With r2SCAN, we obtain for Zn substituting for Co (11-fold site) in MnCo5Ge3 (space group P63/mcm) (1 in 20) (remark: not the ground state; doubtful: the cells may differ in a second way, such as a distortion that only some of them made, so their differences needn't come from the stated change) an energy of substitution of 0.33 eV.

Calculations on the (110) surface of Heusler NbNi2Ga (film thickness 8.4 Å) with r2SCAN yield a work function of 4.36 eV.